Task: estimate the DFT (PBEsol) result for diffusion of the pair of substitutional As and a vacancy on Si sites along the (112)[1-10] symmetric tilt grain boundary in C11b MoSi2 (remark: not checked against measurements).
Answer: defect formation energy at the boundary minus that of the same defect in bulk MoSi2 -1.95 eV